| crystal | space group | case | theory | remark | result |
|---|---|---|---|---|---|
| clean m-HfO₂(1̄11) | - | surface Hf atom (bonded to 6 O, and to O of the adsorbate; 0.8 Å below the adsorbate-free surface's top heavy atom) beside intact adsorbed Si(OEt)4, at a coverage of 0.76/nm² | PBEsol ΔSCF on r²SCAN+rVV10 geometries | its lab check passed, but had no case like this; its calibration, in a metal, may not carry over; less sure for a transition metal in a compound | Hf 4f7/2 BE (vs. E_vac of the adsorbate-free surface, one-point calibration to experiment) 21.11 eV |
| c-CeO₂(111) (fluorite, Fm-3m, free-standing slab, 6 cation layers) | - | 1×2 cell with bare faces: 2 La substituted for Ce, 1 V_O, 102 Å² cell, dopant layer = 2nd cation layer from the surface | r²SCAN+rVV10 | not checked against measurements | mean change on doping in the bond vectors of cation layer 1, counted from the face near the dopants 0.26 angstrom; mean change on doping in the bond vectors of cation layer 2, counted from the face near the dopants 0.15 angstrom; mean change on doping in the bond vectors of cation layer 3, counted from the face near the dopants 0.03 angstrom; mean change on doping in the bond vectors of cation layer 4, counted from the face near the dopants 0.01 angstrom; mean change on doping in the bond vectors of cation layer 5, counted from the face near the dopants 0.00 angstrom; mean change on doping in the bond vectors of cation layer 6, counted from the face near the dopants 0.00 angstrom |
| Sn substituting for Rh at the Σ3 (112)[1-10] symmetric tilt grain boundary in CsCl-type RhAl | - | one solute atom per 0.87 nm² | r2SCAN | not checked against measurements | energy of the solute at its most stable segregation site minus that on a substitutional site in bulk RhAl -1.78 eV |
| slab of Ge(111) whose top-layer atoms are each capped with one H | - | etch step (*Ge)SiBr3 + H2O(g) → *GeH + SiBr3(OH)(g) (H2O breaking the last Si-Ge back bond), 1.25 nm² surface cell | HSE06-D3(BJ)//r²SCAN+rVV10 | its k-points omit Γ, so the gap may be too wide | lowest unoccupied eigenvalue of the reacted slab, referenced to the vacuum level, with no gas-phase products present -3.06 eV |
| clean Mo(110) | - | ordered monolayer of the phosphonic acid C7H9O3P (R-PO(OH)2 → RPO3H* + ½ H2, R = benzyl), 3.58 molecules per square nanometre, with 1 in the computational cell | optB88-vdW on rev-vdW-DF2 geometries | this kind of calculation missed its lab check; such changes were mostly too negative; noisy by about 0.05 eV | work function difference (coated minus uncoated) -2.16 eV |
| amorphous InGaZnO₄ | - | O atom (neighbours Ga at 1.85 Å (which has 3 O), Zn at 1.91 Å (3 O), Zn at 1.98 Å (4 O); 2.87 Å from the defect) at an O vacancy holding one H (charge 0; as H on metal; the missing O was bonded to 2 Ga and 2 Zn; nearest metals Zn at 1.7 Å, Zn at 2.0 Å, Ga at 2.2 Å, Ga at 2.4 Å and Zn at 3.4 Å) | LAK on r²SCAN geometries | not checked against measurements; a learned potential made the glass; this form is never the stable one in HSE06 | ¹⁷O isotropic hyperfine coupling constant -51.7 MHz; principal ¹⁷O HFCC (smallest in magnitude) -40.3 MHz; principal ¹⁷O hyperfine coupling constant of intermediate magnitude -40.9 MHz; ¹⁷O hyperfine principal value (largest in magnitude) -73.8 MHz |
| amorphous indium gallium zinc oxide with an atomic ratio of In:Ga:Zn = 1:1:2 | - | O atom (bonded to 1 Ga and 3 Zn; 3.06 Å from the defect) (the higher in shift of 2 such) at interstitial H (charge -1; as H on metal; nearest metals Zn at 1.6 Å, In at 1.9 Å, Ga at 2.5 Å, Ga at 3.0 Å and Ga at 3.4 Å) | r2SCAN | not checked against measurements; a learned potential made the glass; usually not the lowest form at this charge; includes a lasting rearrangement of the glass; without the cell's charged background, about 0.2 eV higher per unit of positive charge; with the core hole its sign may differ | initial-state contribution to the O 1s binding energy shift from the average over O atoms in the defect-free film 0.24 eV; ΔEB(O 1s, initial state) with respect to the same site in the defect-free cell 0.11 eV |
| α-stannous oxide | P4/nmm | K-H pair (K(Sn)–Hᵢ), charge 0, atom: K with 4 O at 2.60 to 2.79 Å, part of the defect | PBEsol ΔSCF on r²SCAN geometries | such values missed their lab check, which had only other elements | K 2p core-level binding energy shift relative to substitutional K on the Sn site in charge state -1 0.46 eV |